{"compound": "CuLiAuPSe4", "space_group": "I-4", "method": "MACE-MPA-0 (machine-learned potential)", "remark": "doubtful: the cell and its end members may not have kept one structure", "energy of mixing from AuCu2PSe4 and AuLi2PSe4 in the I-42m structure [meV/atom]": -0.406}